Calculated properties

According to LAK on r2SCAN geometries, an O atom (bonded to 3 In; 3.23 Å from the defect) at an O vacancy holding two H (charge 0; as two H on metals; the missing O was bonded to 2 In and 1 Zn; nearest metals Zn at 1.9 Å, In at 2.0 Å, In at 2.1 Å, In at 3.1 Å and In at 3.4 Å) in amorphous indium zinc oxide with an atomic In:Zn ratio of 1:1 (remark: such values missed their lab check; a learned potential made the glass; includes a lasting rearrangement of the glass) has a ¹⁷O quadrupole coupling constant (C_Q) of 5.02 MHz. According to HSE06 on r2SCAN geometries, an O atom (bonded to 1 In, 1 Ga and 2 Zn; 2.70 Å from the defect) at interstitial H (charge -1; as a hydroxyl; nearest metals Ga at 2.7 Å, In at 2.8 Å, In at 2.8 Å, Zn at 2.9 Å and In at 2.9 Å) in amorphous InGaZnO4 (remark: such values missed their lab check; a learned potential made the glass; it may ionize in a larger cell; metals trap two of the electrons, and in HSE06 such forms are almost never as stable as charge +1) has a ¹⁷O quadrupole coupling constant (C_Q) of -3.34 MHz. At the LAK on r2SCAN geometries level, an O atom (bonded to 4 Zn; 2.82 Å from the defect) at an O vacancy holding one H (charge +1; as H on metal; the missing O was bonded to 1 In and 3 Zn; nearest metals Zn at 1.9 Å, Zn at 2.0 Å, In at 2.4 Å, Zn at 2.8 Å and Zn at 3.1 Å) in amorphous indium zinc oxide with an atomic In:Zn ratio of 1:5 (remark: such values missed their lab check; a learned potential made the glass) shows a ¹⁷O quadrupole coupling constant (C_Q) of 1.59 MHz. At the HSE06 on r2SCAN geometries level, an O atom (bonded to 2 In, 1 Ga and 1 Zn at 1.85 to 2.30 Å) in amorphous In-Ga-Zn oxide (In:Ga:Zn = 1:1:2) (defect-free, quenched sample 2) (remark: such values missed their lab check; a learned potential made the glass) shows a ¹⁷O quadrupole coupling constant (C_Q) of -2.64 MHz. According to r2SCAN, an O atom (bonded to 2 In and 2 Zn; 2.99 Å from the defect) at an O vacancy holding one H (charge +1; as H on metal; the missing O was bonded to 1 In, 1 Ga and 2 Zn; nearest metals Ga at 1.8 Å, Zn at 2.0 Å, Zn at 2.4 Å, In at 2.6 Å and Zn at 3.5 Å) in amorphous In-Ga-Zn oxide (In:Ga:Zn = 2:1:3) (remark: such values missed their lab check; a learned potential made the glass) has a ¹⁷O quadrupole coupling constant (C_Q) of 5.59 MHz and an electric field gradient asymmetry parameter of 0.08. At the r2SCAN with semicore states level, an O atom (bonded to 1 Ga and 3 Zn at 1.84 to 2.10 Å) in amorphous gallium zinc oxide with an atomic Ga:Zn ratio of 1:2 (defect-free quenched configuration #1) (remark: such values missed their lab check; a learned potential made the glass) shows a ¹⁷O quadrupole coupling constant (C_Q) of -2.01 MHz. According to HSE06 on r2SCAN geometries, an O atom (bonded to 3 Ga at 1.85 to 1.93 Å) (the higher in coupling of 2 such) in amorphous Ga₂O₃ (a-Ga₂O₃) (defect-free quenched configuration #3) (remark: such values missed their lab check; a learned potential made the glass) has a ¹⁷O quadrupole coupling constant (C_Q) of 6.07 MHz. According to LAK on r2SCAN geometries, an O atom (bonded to 2 In and 2 Ga; 3.54 Å from the defect) at an O vacancy (charge 0; the missing O was bonded to 3 In and 1 Ga; nearest metals Ga at 1.8 Å, In at 1.8 Å, In at 2.2 Å, In at 2.5 Å and Ga at 3.3 Å) in amorphous indium gallium oxide with an atomic In:Ga ratio of 1:1 (remark: such values missed their lab check; a learned potential made the glass) has a ¹⁷O quadrupole coupling constant (C_Q) of 3.42 MHz. According to HSE06 on r2SCAN geometries, an O atom (bonded to 1 In, 1 Ga and 2 Zn; 3.07 Å from the defect) at interstitial H (charge -1; as H on metal; nearest metals Zn at 1.6 Å, Zn at 1.7 Å, In at 2.6 Å, Ga at 2.9 Å and Zn at 3.2 Å) in amorphous In-Ga-Zn oxide (In:Ga:Zn = 2:1:1) (remark: such values missed their lab check; a learned potential made the glass; usually not the lowest form at this charge; includes a lasting rearrangement of the glass) has a ¹⁷O quadrupole coupling constant (C_Q) of 2.72 MHz. At the LAK on r2SCAN geometries level, an O atom (bonded to 1 In and 2 Ga at 1.85 to 2.08 Å) in amorphous oxide with a metal composition of In:Ga:Zn = 2:2:1 (defect-free quenched configuration #4) (remark: such values missed their lab check; a learned potential made the glass) shows a ¹⁷O quadrupole coupling constant (C_Q) of 2.44 MHz. According to r2SCAN, an O atom (bonded to 3 In and 1 Ga at 1.86 to 2.55 Å) in amorphous In-Ga oxide (In:Ga = 3:1) (defect-free, quenched sample 3) (remark: such values missed their lab check; a learned potential made the glass) has a ¹⁷O quadrupole coupling constant (C_Q) of -2.76 MHz and an electric field gradient asymmetry parameter of 0.66. At the HSE06 on r2SCAN geometries level, an O atom (bonded to 3 Ga at 1.88 to 1.96 Å) in amorphous oxide with a metal composition of In:Ga:Zn = 1:4:1 (defect-free quenched configuration #2) (remark: such values missed their lab check; a learned potential made the glass) shows a ¹⁷O quadrupole coupling constant (C_Q) of 6.30 MHz. According to r2SCAN with semicore states, an O atom (bonded to 1 In and 2 Ga at 1.81 to 2.05 Å) in amorphous indium gallium oxide with an atomic In:Ga ratio of 1:2 (defect-free quenched configuration #1) (remark: such values missed their lab check; a learned potential made the glass) has a ¹⁷O quadrupole coupling constant (C_Q) of 5.50 MHz. According to r2SCAN, an O atom (bonded to 2 In and 2 Zn at 1.93 to 2.24 Å) in amorphous oxide with a metal composition of In:Ga:Zn = 4:2:3 (defect-free quenched configuration #2) (remark: such values missed their lab check; a learned potential made the glass; the sign means little, as η is near 1) has a ¹⁷O quadrupole coupling constant (C_Q) of -2.08 MHz and an electric field gradient asymmetry parameter of 0.90. According to HSE06 on r2SCAN geometries, an O atom (bonded to 1 In and 3 Zn at 1.95 to 2.05 Å) in amorphous indium zinc oxide with an atomic In:Zn ratio of 1:3 (defect-free quenched configuration #2) (remark: such values missed their lab check; a learned potential made the glass) has a ¹⁷O quadrupole coupling constant (C_Q) of -1.83 MHz. At the LAK on r2SCAN geometries level, an O atom (bonded to 3 In; 2.90 Å from the defect) at an O vacancy holding two H (charge +2; as one H on metal and a hydroxyl; the missing O was bonded to 1 In, 2 Ga and 1 Zn; nearest metals Ga at 1.7 Å, Ga at 2.2 Å, In at 2.4 Å, Zn at 2.5 Å and Zn at 3.6 Å) in amorphous In-Ga-Zn oxide (In:Ga:Zn = 1:2:1) (remark: such values missed their lab check; a learned potential made the glass) shows a ¹⁷O quadrupole coupling constant (C_Q) of 5.09 MHz. According to LAK on r2SCAN geometries, an O atom (bonded to 3 In at 2.07 to 2.10 Å) in amorphous oxide with a metal composition of In:Ga:Zn = 5:1:3 (defect-free quenched configuration #2) (remark: such values missed their lab check; a learned potential made the glass) has a ¹⁷O quadrupole coupling constant (C_Q) of 3.37 MHz. According to LAK on r2SCAN geometries, an O atom (bonded to 3 In; 3.85 Å from the defect) at interstitial H (charge -1; as H on metal; nearest metals Zn at 1.7 Å, In at 1.8 Å, Zn at 3.0 Å, In at 3.2 Å and In at 3.3 Å) in amorphous In-Zn oxide (In:Zn = 2:1) (remark: such values missed their lab check; a learned potential made the glass; usually not the lowest form at this charge) has a ¹⁷O quadrupole coupling constant (C_Q) of 2.35 MHz. At the LAK on r2SCAN geometries level, an O atom (bonded to 2 In, 1 Ga and 1 Zn; to 2 In and 1 Ga without the defect; 3.46 Å from the defect) at an O vacancy (charge 0; the missing O was bonded to 1 In, 2 Ga and 1 Zn; nearest metals In at 1.7 Å, Ga at 2.0 Å, Zn at 2.1 Å, Ga at 2.2 Å and In at 3.7 Å) in amorphous In-Ga-Zn oxide (In:Ga:Zn = 3:1:2) (remark: such values missed their lab check; a learned potential made the glass; it may ionize in a larger cell) shows a ¹⁷O quadrupole coupling constant (C_Q) of 4.57 MHz. According to HSE06 on r2SCAN geometries, an O atom (bonded to 4 In; to 3 In without the defect; 3.99 Å from the defect) at interstitial H (charge -1; as H on metal; nearest metals In at 1.8 Å, In at 2.1 Å, Ga at 2.9 Å, In at 3.0 Å and Ga at 3.4 Å) in amorphous oxide with a metal composition of In:Ga:Zn = 2:3:1 (remark: such values missed their lab check; a learned potential made the glass; usually not the lowest form at this charge; the sign means little, as η is near 1) has a ¹⁷O quadrupole coupling constant (C_Q) of -2.99 MHz. At the LAK on r2SCAN geometries level, an O atom (bonded to 2 In and 1 Zn; 3.30 Å from the defect) at an O vacancy (charge 0; the missing O was bonded to 3 In; nearest metals In at 1.7 Å, In at 2.0 Å, In at 2.6 Å, Zn at 3.3 Å and In at 3.6 Å) in amorphous oxide with a metal composition of In:Ga:Zn = 3:1:1 (remark: such values missed their lab check; a learned potential made the glass) shows a ¹⁷O quadrupole coupling constant (C_Q) of -4.61 MHz. At the r2SCAN level, an O atom (bonded to 2 Ga and 1 Zn; 3.98 Å from the defect) at interstitial H (charge -1; as a hydroxyl; nearest metals Zn at 2.3 Å, Ga at 2.4 Å, Ga at 2.4 Å, In at 2.8 Å and In at 3.2 Å) in amorphous oxide with a metal composition of In:Ga:Zn = 1:3:2 (remark: such values missed their lab check; a learned potential made the glass; metals trap two of the electrons, and in HSE06 such forms are almost never as stable as charge +1; includes a lasting rearrangement of the glass) shows a ¹⁷O quadrupole coupling constant (C_Q) of 5.47 MHz and an electric field gradient asymmetry parameter of 0.32. At the r2SCAN level, an O atom (bonded to 2 In and 2 Zn; 3.56 Å from the defect) at an O vacancy holding two H (charge 0; as two H on metals; the missing O was bonded to 2 In, 1 Ga and 1 Zn; nearest metals Zn at 1.9 Å, In at 2.2 Å, Ga at 2.3 Å, In at 2.6 Å and Zn at 3.1 Å) in amorphous oxide with a metal composition of In:Ga:Zn = 2:1:2 (remark: such values missed their lab check; a learned potential made the glass; includes a lasting rearrangement of the glass) shows a ¹⁷O quadrupole coupling constant (C_Q) of -1.02 MHz and an electric field gradient asymmetry parameter of 0.75. According to r2SCAN with semicore states, an O atom (bonded to 2 In and 2 Zn at 1.95 to 2.42 Å) in amorphous oxide with a metal composition of In:Ga:Zn = 5:1:6 (defect-free quenched configuration #3) (remark: such values missed their lab check; a learned potential made the glass) has a ¹⁷O quadrupole coupling constant (C_Q) of 2.72 MHz. At the r2SCAN level, an O atom (bonded to 3 In; 2.43 Å from the defect) at interstitial H (charge +1; as a hydroxyl; nearest metals In at 2.6 Å, In at 2.7 Å, In at 2.7 Å, Ga at 2.9 Å and In at 3.0 Å) in amorphous oxide with a metal composition of In:Ga:Zn = 10:1:1 (remark: such values missed their lab check; a learned potential made the glass) shows a ¹⁷O quadrupole coupling constant (C_Q) of 5.59 MHz and an electric field gradient asymmetry parameter of 0.28.